Computed values

## PdMnSbBi (P3m1), biaxially strained by +1.5% in the (0001) plane
GGA-PBE results
total magnetic moment per atom: 0.00 Bohr magnetons per atom

## Ti₃Cr₃Al₂C₄ (P3̄m1), cell parameters taken from Ti₃Ta₃Al₂C₄
GGA-PBE results
total magnetic moment per atom: 0.32 Bohr magnetons per atom